DFT results

At the r²SCAN+rVV10 level, orthorhombic scandium bismuth selenide Sc3Bi2Se [Fddd, #70] shows an elongation of the equilibrium shape of 1.01, a flatness of the equilibrium shape of 1.01, a share of the equilibrium shape on its main form of face of 66 %, a mean surface energy of the equilibrium shape of 0.599 J/m², a formation energy of a 5 nm particle of -1.018 eV per atom and a sphericity of the equilibrium shape of 0.81.
According to r²SCAN+rVV10, tetragonal InGe2Sb [I-42d, #122] has an elongation of the equilibrium shape of 1, a flatness of the equilibrium shape of 1.08, a mean surface energy of the equilibrium shape of 0.713 J/m², a formation energy of a 5 nm particle of 0.238 eV per atom and a sphericity of the equilibrium shape of 0.95.
At the r²SCAN+U level, clinopyroxene MnGeO3 shows an elongation of the equilibrium shape of 1.27, a flatness of the equilibrium shape of 1.182, a share of the equilibrium shape on its main form of face of 44 %, a mean surface energy of the equilibrium shape of 0.86 J/m², a formation energy of a 5 nm particle of -1.910 eV per atom and a sphericity of the equilibrium shape of 0.89.
According to r²SCAN+rVV10, tetragonal calcium lanthanum telluride Ca4LaTe5 [I4/mmm, #139] has an elongation of the equilibrium shape of 1, a flatness of the equilibrium shape of 1.06, a mean surface energy of the equilibrium shape of 0.48 J/m², a formation energy of a 5 nm particle of -1.747 eV per atom and a sphericity of the equilibrium shape of 0.81.
At the r²SCAN+rVV10 level, orthorhombic strontium manganese oxide Sr2Mn2O5 [Pbam, #55] shows an elongation of the equilibrium shape of 1.01, a flatness of the equilibrium shape of 1.06, a share of the equilibrium shape on its main form of face of 23 %, a mean surface energy of the equilibrium shape of 1.447 J/m², a formation energy of a 5 nm particle of -2.565 eV per atom and a sphericity of the equilibrium shape of 0.96.
According to r²SCAN+rVV10, trigonal PbCu2SiS4 [P3221, #154] has an elongation of the equilibrium shape of 1.04, a flatness of the equilibrium shape of 1, a share of the equilibrium shape on its main form of face of 37 %, a mean surface energy of the equilibrium shape of 0.536 J/m², a formation energy of a 5 nm particle of -0.498 eV per atom and a sphericity of the equilibrium shape of 0.92.
At the r²SCAN+rVV10 level, CsGaS3 [P21/c] shows an elongation of the equilibrium shape of 2.89, a flatness of the equilibrium shape of 1.06, a share of the equilibrium shape on its main form of face of 49 %, a mean surface energy of the equilibrium shape of 0.27 J/m², a formation energy of a 5 nm particle of -0.944 eV per atom and a sphericity of the equilibrium shape of 0.81.
According to r²SCAN+rVV10, hexagonal lithium gallium germanide LiGaGe [P63mc, #186] has an elongation of the equilibrium shape of 1.05, a flatness of the equilibrium shape of 1, a share of the equilibrium shape on its main form of face of 24 %, a mean surface energy of the equilibrium shape of 0.96 J/m², a formation energy of a 5 nm particle of -0.192 eV per atom and a sphericity of the equilibrium shape of 0.95.
At the r²SCAN+D4 level, orthorhombic holmium telluride HoTe3 [Cmcm, #63] shows an elongation of the equilibrium shape of 1.02, a flatness of the equilibrium shape of 2.9, a share of the equilibrium shape on its main form of face of 54 %, a mean surface energy of the equilibrium shape of 0.30 J/m², a formation energy of a 5 nm particle of -0.964 eV per atom and a sphericity of the equilibrium shape of 0.78.
According to r²SCAN+rVV10, monoclinic Sc2Ge2O7 [P21/c, #14] has an elongation of the equilibrium shape of 1.01, a flatness of the equilibrium shape of 1.19, a share of the equilibrium shape on its main form of face of 29 %, a mean surface energy of the equilibrium shape of 1.145 J/m², a formation energy of a 5 nm particle of -2.630 eV per atom and a sphericity of the equilibrium shape of 0.92.
At the DFT-r2SCAN level, trigonal titanium tin oxide Ti2SnO6 [P-31m, #162] shows an elongation of the equilibrium shape of 1, a flatness of the equilibrium shape of 1.22, a share of the equilibrium shape on its main form of face of 73 %, a mean surface energy of the equilibrium shape of 0.98 J/m², a formation energy of a 5 nm particle of -2.720 eV per atom and a sphericity of the equilibrium shape of 0.92.
According to DFT-r2SCAN, Heusler Co2MnGa [Fm-3m] has an elongation of the equilibrium shape of 1, a flatness of the equilibrium shape of 1, a share of the equilibrium shape on its main form of face of 38 %, a mean surface energy of the equilibrium shape of 2.12 J/m², a formation energy of a 5 nm particle of -0.037 eV per atom and a sphericity of the equilibrium shape of 0.98.
According to DFT-r2SCAN, tetragonal lanthanum niobium silicide LaNbSi [P4/nmm, #129] has an elongation of the equilibrium shape of 1, a flatness of the equilibrium shape of 2.8, a share of the equilibrium shape on its main form of face of 55.2 %, a mean surface energy of the equilibrium shape of 0.92 J/m², a formation energy of a 5 nm particle of -0.402 eV per atom and a sphericity of the equilibrium shape of 0.78.
At the DFT-r2SCAN level, rhombohedral titanium niobium oxide TiNb3O6 [R-3, #148] shows an elongation of the equilibrium shape of 1.483, a flatness of the equilibrium shape of 1, a share of the equilibrium shape on its main form of face of 99 %, a mean surface energy of the equilibrium shape of 0.92 J/m² and a formation energy of a 5 nm particle of -2.674 eV per atom.
According to r²SCAN+rVV10, tetragonal calcium gold antimonide Ca5Au2Sb [I4/mcm, #140] has an elongation of the equilibrium shape of 1, a flatness of the equilibrium shape of 1.14, a share of the equilibrium shape on its main form of face of 20 %, a mean surface energy of the equilibrium shape of 0.774 J/m², a formation energy of a 5 nm particle of -0.656 eV per atom and a sphericity of the equilibrium shape of 0.98.
At the DFT-r2SCAN level, L21 Co2VSn shows an elongation of the equilibrium shape of 1, a flatness of the equilibrium shape of 1, a mean surface energy of the equilibrium shape of 1.924 J/m², a formation energy of a 5 nm particle of 0.121 eV per atom and a sphericity of the equilibrium shape of 0.96.
At the r²SCAN+rVV10 level, orthorhombic bismuth indium telluride BiIn2Te3 [Immm, #71] shows an elongation of the equilibrium shape of 1.06, a flatness of the equilibrium shape of 1.037, a mean surface energy of the equilibrium shape of 0.39 J/m², a formation energy of a 5 nm particle of -0.214 eV per atom and a sphericity of the equilibrium shape of 0.95.
According to DFT-r2SCAN, orthorhombic lanthanum lutetium oxide LaLuO3 [Pnma, #62] has an elongation of the equilibrium shape of 1.03, a flatness of the equilibrium shape of 1.05, a share of the equilibrium shape on its main form of face of 63 %, a mean surface energy of the equilibrium shape of 1.222 J/m², a formation energy of a 5 nm particle of -3.639 eV per atom and a sphericity of the equilibrium shape of 0.93.
According to r²SCAN+D4, rhombohedral yttrium chloride YCl2 [R3m, #160] has an elongation of the equilibrium shape of 1.
According to r²SCAN+rVV10, Tl5Te3 [I4/mcm] has an elongation of the equilibrium shape of 1, a flatness of the equilibrium shape of 1.058, a share of the equilibrium shape on its main form of face of 33 %, a mean surface energy of the equilibrium shape of 0.37 J/m², a formation energy of a 5 nm particle of -0.247 eV per atom and a sphericity of the equilibrium shape of 0.97.
According to r²SCAN+rVV10, La4RuAg [F-43m] has an elongation of the equilibrium shape of 1, a flatness of the equilibrium shape of 1, a mean surface energy of the equilibrium shape of 1.00 J/m², a formation energy of a 5 nm particle of -0.026 eV per atom, a sphericity of the equilibrium shape of 0.98 and a share of the equilibrium shape on {100} of 7.3 %.
According to r²SCAN+rVV10, tetragonal niobium telluride Nb5Te4 [I4/m, #87] has an elongation of the equilibrium shape of 1.94, a flatness of the equilibrium shape of 1, a mean surface energy of the equilibrium shape of 0.742 J/m², a formation energy of a 5 nm particle of -0.326 eV per atom and a sphericity of the equilibrium shape of 0.88.
According to DFT-r2SCAN, Ra4CoO6 [R-3c] has an elongation of the equilibrium shape of 1.175, a flatness of the equilibrium shape of 1, a mean surface energy of the equilibrium shape of 0.58 J/m², a formation energy of a 5 nm particle of -2.088 eV per atom and a sphericity of the equilibrium shape of 0.95.
At the r²SCAN+D4 level, orthorhombic Si2Te [Cmcm, #63] shows an elongation of the equilibrium shape of 1.28, a flatness of the equilibrium shape of 4.35, a share of the equilibrium shape on its main form of face of 73 %, a mean surface energy of the equilibrium shape of 0.29 J/m², a formation energy of a 5 nm particle of 0.091 eV per atom and a sphericity of the equilibrium shape of 0.61.
At the DFT-r2SCAN level, rhombohedral gadolinium indium oxide Gd3InO6 [R-3, #148] shows an elongation of the equilibrium shape of 1, a flatness of the equilibrium shape of 1.04, a share of the equilibrium shape on its main form of face of 34 %, a mean surface energy of the equilibrium shape of 1.269 J/m², a formation energy of a 5 nm particle of -3.095 eV per atom and a sphericity of the equilibrium shape of 0.93.
According to DFT-r2SCAN, cubic Zr [Fm-3m, #225] has an elongation of the equilibrium shape of 1, a flatness of the equilibrium shape of 1, a mean surface energy of the equilibrium shape of 1.63 J/m², a formation energy of a 5 nm particle of 0.361 eV per atom and a sphericity of the equilibrium shape of 0.98. Measurements on Zr (α (hcp), P63/mmc) find a mean surface energy of 1.9 J/m².
According to r²SCAN+rVV10, rhombohedral aluminum sulfide AlS [R3m, #160] has an elongation of the equilibrium shape of 1 and a share of the equilibrium shape on its main form of face of 78 %.
At the DFT-r2SCAN level, orthorhombic intermetallic Ti6Co5Cu [Immm, #71] shows an elongation of the equilibrium shape of 1, a flatness of the equilibrium shape of 1.01, a mean surface energy of the equilibrium shape of 2.198 J/m², a formation energy of a 5 nm particle of -0.096 eV per atom and a sphericity of the equilibrium shape of 0.92.
At the r²SCAN+rVV10 level, tetragonal Er4GeSe3 [I4/mmm, #139] shows an elongation of the equilibrium shape of 1.04, a flatness of the equilibrium shape of 1, a mean surface energy of the equilibrium shape of 0.88 J/m², a formation energy of a 5 nm particle of -1.688 eV per atom and a sphericity of the equilibrium shape of 0.82.
At the DFT-r2SCAN level, orthorhombic intermetallic NbPt [Pmma, #51] shows an elongation of the equilibrium shape of 1.05, a flatness of the equilibrium shape of 1.03, a share of the equilibrium shape on its main form of face of 28.9 %, a mean surface energy of the equilibrium shape of 2.30 J/m², a formation energy of a 5 nm particle of -0.397 eV per atom and a sphericity of the equilibrium shape of 0.95.
At the r²SCAN+rVV10 level, orthorhombic Rb2SiAs2 [Ibam, #72] shows an elongation of the equilibrium shape of 1.737, a flatness of the equilibrium shape of 1.11, a share of the equilibrium shape on its main form of face of 36 %, a mean surface energy of the equilibrium shape of 0.33 J/m², a formation energy of a 5 nm particle of -0.496 eV per atom and a sphericity of the equilibrium shape of 0.88.
At the DFT-r2SCAN level, monoclinic hafnium nitride Hf6N5 [C2/m, #12] shows an elongation of the equilibrium shape of 1.02, a flatness of the equilibrium shape of 1.01, a share of the equilibrium shape on its main form of face of 66 %, a mean surface energy of the equilibrium shape of 1.66 J/m², a formation energy of a 5 nm particle of -1.546 eV per atom and a sphericity of the equilibrium shape of 0.82.